single N-for-O substitution in an amorphous oxide with cation composition In:Ga:Zn = 10:1:1, at an O site with original In–O bond lengths of 2.09, 2.15 and 2.18 Å | r2SCAN (remark: a learned potential made the glass; not checked against measurements, and a related check on crystals missed; a single hole may be bound too weakly; one site in one model) | effective correlation energy U 0.52 eV